Computed values

Crystal, Symmetry, System, Functional, Remark, Energy to exchange two nearby atoms [eV]
cubic ZnNiCr₄S₈, "F4̄3m, #216", "Ni_Zn + Zn_Ni antisite pair, charge: 0", r²SCAN, -, -0.01
orthorhombic LaPtGa, "Pnma, #62", "Ga_Pt + Pt_Ga antisite pair, charge: 0", r²SCAN, -, 0.77
SrNi2P2, I4/mmm, "Ni and Sr on each other's sites, charge: 0", r²SCAN, "ends as another defect, in which an exchanged atom lies far from the site that it was given", 5.04
trigonal Pt₂Al₃, "P3̄m1, #164", "Al_Pt + Pt_Al antisite pair, charge: 0", r²SCAN, -, 2.70
wurtz-stannite Cu₂MnSiSe₄, -, "Cu_Mn + Mn_Cu antisite pair, charge: 0", r²SCAN, -, 0.23
orthorhombic Gd₅Lu₃O₁₂, "I2₁2₁2₁, #24", "Gd_Lu + Lu_Gd antisite pair, charge: 0", r²SCAN, -, -0.03
NZP-type CaZr₄(PO₄)₆, -, "Ca_Zr + Zr_Ca antisite pair, charge: 0", r²SCAN, -, 3.40
monoclinic Ca₂B₂O₅, "P2₁/c, #14", "B_Ca + Ca_B antisite pair, charge: 0", r²SCAN, "ends as another defect, in which an exchanged atom lies far from the site that it was given", 4.31